Computed values

With r2SCAN+rVV10, we obtain for a surface Si atom (bonded to 3 Si, and to C of the adsorbate; 0.3 Å below the adsorbate-free surface's top heavy atom; one of 2 alike) beside intact adsorbed benzotriazole on adsorbate-free Si(100) with buckled Si-Si dimers in a p(2×2) arrangement (surface coverage 0.85 nm⁻²) a shortest Si-Si bond distance of 2.35 Å, a longest Si-Si bond distance of 2.43 Å and a Si(surface)-C(adsorbate) bond distance of 2.04 Å.